{"compound": "BaSr2(PO4)2", "space_group": "R-3m", "method": "r²SCAN", "magnetic moment per atom [μ_B/atom]": 0.00}
{"compound": "BiLaSrBaO6", "space_group": "P-1, triclinic", "method": "r²SCAN", "volumetric mass density [g cm⁻³]": 6.73, "energy above the convex hull of competing phases [meV atom⁻¹]": 11, "cohesive energy (E_coh) [eV atom⁻¹]": 5.30}
{"compound": "MgZnS2", "space_group": "Pna21", "system": "carriers: holes", "method": "HSE06 with spin-orbit coupling where it matters, at 300 K", "density of states effective mass of holes calculated with the HSE06 hybrid functional [m0]": 2.02}
{"compound": "zinc blende HgTe", "method": "HSE06+D3", "formation energy from the elements [eV atom⁻¹]": -0.20, "observed": "formation enthalpy = -7.6 kcal/mol (298 K)"}
{"compound": "Sb2Se3O9", "space_group": "P21/c, monoclinic", "method": "HSE", "calculated direct gap E_g^dir [eV]": 4.55, "calculated E_g (with SOC) [eV]": 4.51, "volumetric mass density [g cm⁻³]": 4.14, "energy above the convex hull of competing phases [meV atom⁻¹]": 15}
{"compound": "Zr3Ba2S8", "space_group": "C2/m, monoclinic", "system": "(1 0 0) facet", "method": "r2SCAN+rVV10", "specific surface energy [J/m2]": 0.37}
{"compound": "AlCuPd4", "space_group": "C2/m, monoclinic", "method": "r²SCAN", "atomic volume [Å³/atom]": 14.0}
{"compound": "HfTaC2", "space_group": "R-3m", "system": "(10-14) surface", "method": "the study of adsorption in HSE06 (starting from r2SCAN's structures)", "DFT-HSE06 adsorption energy of atomic hydrogen [eV]": 0.03, "DFT-HSE06 adsorption energy of atomic sulfur [eV]": -0.90, "E_ads(H) − E_ads(S) (HSE06) [eV]": 0.92}